According to r²SCAN ΔSCF on HSE06 geometries, a Si atom (bonded to 1 O at 1.65 Å, 1 N at 1.79 Å and 2 C at 1.80 to 1.92 Å; 1.8 Å from the defect's centre; 0.7 Å into the 4H-SiC from the interface) at a C dangling bond (backed by three Si) (charge -1; 0.7 Å into the 4H-SiC from the interface) in a stack of nitrided SiO2 on 4H-SiC(11-20) (remark: atoms' shifts narrowly missed their lab check; one small model of the interface; the frozen core made Si's shifts 12% too large in test molecules) has a core-level Si 2p binding-energy shift (relative to the mean line inside the 4H-SiC without the defect) of -0.05 eV.
According to r2SCAN, polar orthorhombic HfO₂ (space group 29) with a cation-site Ce fraction of 6.25% ((111) film at +2% biaxial strain, one quasi-random Hf30Ce2O64 cell, uniform polarization reversal with the polar and spacer layers swapping roles) (remark: not checked against measurements; another path to the same state is lower) has a switching barrier of 35.3 meV per formula unit.
At the RPBE//rev-vdW-DF2 level, the elementary step Pt(CH₂)(CH₃)* → Pt(CH₃)* + CH₂* on Si-terminated PtSi(011) (b < a < c setting) (remark: this method puts whole depositions too far uphill) shows a reaction energy (each species adsorbed separately) of -0.03 eV.
According to LAK + defect scattering theory, a silicon vacancy in NiSi₂ [Fm3̄m] (remark: not checked against measurements; the real crystal may never be dilute in its defects) has a residual resistivity in the dilute limit of 15.6 μΩ cm per at.%.
According to PBE0-D3(BJ)/SMD//B3LYP-D4 with no outer waters, the formation of trigonal-bipyramidal [ScF₄(H₂O)]⁻(aq) from octahedral [ScF₄(H₂O)₂]⁻(aq) (both singlets) (balanced by liquid water) (remark: not checked against measurements) has a standard Gibbs energy change at 25 °C of 1.3 kJ/mol.
According to r²SCAN molecular dynamics, one impact of a neutral 50 eV Ar atom on clean Si(100)-p(2×2) (buckled dimers) + 13.5 F/nm² (incident at 75° from the normal, on a line that passes 1.42 Å from F 0.9 Å above the top and 1.69 Å from F 0.3 Å above the top, slab at 0 K) (remark: one trajectory, not a mean) has a kinetic energy of the atoms that stay (at the run's end, after 212 fs) of 2.52 eV, a gain in potential energy (at the run's end, after 212 fs) of 1.94 eV and an energy carried off by the damping that stands for the surrounding solid (at the run's end, after 212 fs) of 0.65 eV.
According to PBEsol (partly with r²SCAN force constants) + T-matrix and Boltzmann transport, Sc on Ga's site in beta-Ga2O3 [C2/m] (octahedral Ga site, neutral, 1e20 defects/cm³) (remark: the same calculation in r2SCAN missed its lab check; the longest shear waves are probably too slow) has a mean phonon-defect scattering rate from the mass change alone (1 THz) of 0.011 ns⁻¹.
At the transition-state theory on r²SCAN+rVV10 level, RuO4 adsorbed on a full inhibitor layer of butylamine (bound by BuNH2 → C4H10N* + ½ H2; 5.6 per nm²) on bare TiN(100) (1.78 nm² cell) (remark: not checked against measurements; with estimated vibrations) shows a Arrhenius activation energy of molecular desorption (250 °C) of 2.76 eV, a log10 of the prefactor of molecular desorption in s⁻¹ (250 °C) of 17.8, a log10 of the rate constant of molecular desorption in s⁻¹ (150 °C) of -15.1, a log10 of the rate constant of molecular desorption in s⁻¹ (250 °C) of -8.8 and a log10 of the rate constant of molecular desorption in s⁻¹ (350 °C) of -4.5.
At the PBE0-D3(BJ)//ωB97X-D3(BJ) level, SiH₂⁻ formation through loss of neutral SiH₃ in DEA to gaseous Si₂H₅ (remark: not checked against measurements) shows a thermochemical threshold energy at 0 K of 1.36 eV.
According to LAK on r²SCAN geometries, an O atom (bonded to 2 In, 1 Ga and 1 Zn; 3.24 Å from the defect) at an O vacancy (charge 0; the missing O was bonded to 2 In and 1 Ga; nearest metals In at 1.7 Å, In at 1.8 Å, Ga at 2.2 Å, Ga at 2.9 Å and In at 3.4 Å) in a-InGaZnO₄ at a low density of 5.24 g/cm³ (remark: such values missed their lab check; a learned potential made the glass) has a quadrupole coupling C_Q of ¹⁷O of -1.70 MHz.
According to r2SCAN, the polar Pca2₁ phase of Hf₀.₅Zr₀.₅O₂ with 6.25 cat.% Sc and compensating vacancies on 1.56% of O sites (clamped to the polar phase's (111) plane at +2% biaxial strain, in its own lowest orientation, one quasi-random Hf15Zr15Sc2O63 cell) (remark: not checked against measurements) has a shortest edge of the pseudocubic cell of 5.088 Å, a middle edge of the pseudocubic cell of 5.125 Å and a longest edge of the pseudocubic cell of 5.301 Å.
According to PBEsol, randomly distributed substitutional Os on Al sites in Os₂Al₃ [I4/mmm] (6.0 per 100 lattice sites, or 10% of the Al sites, begun with parallel moments) has a typical distance from Os to the nearest Os of 2.68 Å, a typical distance from Os to the nearest Al of 2.52 Å and a typical distance from Al to the nearest Al of 2.69 Å.